DFT results

| crystal | symmetry | system | functional | remark | ΔEf [eV per atom] | measured |
|---|---|---|---|---|---|---|
| Sc2InAlO6 | R3 | - | r2SCAN+D3(BJ)-ATM | doubtful: it includes the strain energy of another functional's geometry | -3.18 | - |
| HZO (HfZrO₄) | P2₁/c, No. 14 | - | DFT-r2SCAN | doubtful: it includes the strain energy of another functional's geometry | -3.82 | - |
| SbNbC₂ | R3m, No. 160 | - | PBE+D3(BJ) | - | 0.67 | - |
| La₄LiGaO₈ | C2/m, No. 12 | - | DFT-PBE | doubtful: it includes the strain energy of another functional's geometry | -3.02 | - |
| InBAs₂ | P3m1, No. 156 | - | LAK | doubtful: it includes the strain energy of another functional's geometry | 0.21 | - |
| Pd₃Nb₂Te₈ | Pbam, No. 55 | - | BLYP | doubtful: it includes the strain energy of another functional's geometry | -0.36 | - |
| Pb₂SSe | P4/mmm, No. 123 | - | DFT-PBE | doubtful: it includes the strain energy of another functional's geometry | -0.52 | - |
| WMoS₂Se₂ | P3m1, No. 156 | - | SCAN | doubtful: it includes the strain energy of another functional's geometry | -0.72 | - |
| 4H-zinc(II) sulfide | P6₃mc, No. 186 | relaxed from P63mc polymorph 2 | RPBE | doubtful: it includes the strain energy of another functional's geometry | -0.75 | ZnS (sphalerite, F-43m): formation enthalpy -1.051 eV/atom (298 K) |
| RbKV₂F₁₀ | Pmc2₁, No. 26 | - | PBE+U | - | -3.16 | - |
| Sr₄Cr₂InO₉ | Fmm2, No. 42 | - | PBE+U | - | -2.66 | - |
| SnSi₅ | Amm2, No. 38 | - | DFT-r2SCAN | - | 0.10 | - |
| InGaP₂ | P3m1, No. 156 | - | PET-MAD-S 1.6 (machine-learned potential) | - | -0.40 | - |
| InB₂N₃ | C2/m, No. 12 | - | DFT-r2SCAN | doubtful: it includes the strain energy of another functional's geometry | -0.44 | - |
| lithium gallium sulfide (LiGaS₂) | P3m1, No. 156 | - | DFT-PBEsol | - | -0.91 | - |
| Cs₂Pb₂Cl₃I₃ | P4̄m2, No. 115 | - | PET-MAD-S 1.6 (machine-learned potential) | - | -1.51 | - |
| stannite-type CCoTS | - | - | DFT-PBE | - | -0.32 | - |
| TaNbBi₂ | Cm, No. 8 | - | DFT-PBEsol | - | 0.38 | - |
| Sn₃Si₅ | P3m1, No. 156 | - | DFT-PBE | - | 0.20 | - |
| FeNiO₂ | Fd3̄m, No. 227 | - | DFT-PBEsol | not the ground state; doubtful: it includes the strain energy of another functional's geometry | -0.64 | - |
| Sc₃BiO₆ | R3, No. 146 | - | DFT-PBEsol | - | -3.02 | - |
| MnFeCo₃Ni₃ | P4mm, No. 99 | - | AM05 | - | 0.00 | - |
| CoPd | R3̄m, No. 166 | - | optB88-vdW | doubtful: it includes the strain energy of another functional's geometry | 0.12 | - |
| Sc3YIn2B3N9 | P31m | - | DFT (LDA) | doubtful: it includes the strain energy of another functional's geometry | -1.04 | - |